DFT results

Q: What does r2SCAN give for Y2Mn3OsSi4 (P-4m2, No. 115)?
A: The volume is 16.1 Å³/atom.

Q: What does LDA give for Zr3V2C3N2 (I4/mmm, No. 139)?
A: The theoretical band gap is 0.00 eV.